DFT results

At the r2SCAN ΔSCF level, the complex formed by a Zn atom occupying a Ga lattice site and a F atom occupying an O lattice site in β-Ga₂O₃ (charge 0, on the O site with 3 Ga at 1.84 to 1.94 Å and the Ga site with 4 O at 1.84 to 1.87 Å, atom: F with 2 Ga at 2.06 Å, 1 Zn at 2.09 Å and 1 O at 2.57 Å, part of the defect) (remark: such values missed their lab check, which had only other elements) shows a F 1s core-level binding energy shift relative to substitutional F on the O site in charge state +1 of -0.86 eV, an initial-state contribution to the F 1s core-level shift relative to substitutional F on the O site in charge state +1 of -0.86 eV and a final-state contribution to the F 1s core-level shift relative to F on the O site in charge state +1 of 0.00 eV.
At the RPBE ΔSCF on r2SCAN+rVV10 geometries level, an F atom (bonded to C; one of 2 alike) of intact adsorbed CF3 on clean C54-TiSi₂(001) slab (adsorption density 0.64 nm⁻²) (remark: not checked against measurements; the thin slab distorts; the surface is metastable, as it has a lower form) shows a ΔBE(F 1s) vs. F bonded to H in HF(g) (adsorbate-free surface work function Φ added) of -2.73 eV.
At the HSE06 ΔSCF on r2SCAN+rVV10 geometries level, an F atom (bonded to Ta; F-Ta 1.84 Å) of intact adsorbed TaF5 on H-terminated Si(100)-(2×1) (one H per dimer atom) (adsorption density 0.85 nm⁻²) (remark: not checked against measurements) shows an EB(F 1s) minus mean EB of the 5 F bonded to Ta in gaseous TaF₅ of -1.64 eV.
At the HSE06 ΔSCF on r2SCAN+rVV10 geometries level, an F atom (in ClF, which has no bond to the surface; bonded to Cl) of reacted ClF3 (split into ClF (with no bond to the surface) and 2 × F (on Si)) on 4H-SiC(0001) surface with each topmost Si atom capped by one H atom (adsorption density 1.02 nm⁻²) (remark: not checked against measurements; other products may be lower; less sure, as electrons probably drifted into a level that the hole pulls down; a charge-transfer final state, so the main line may lie higher) shows an EB(F 1s) minus mean EB of the 3 F bonded to Cl in gaseous ClF₃ of -4.03 eV.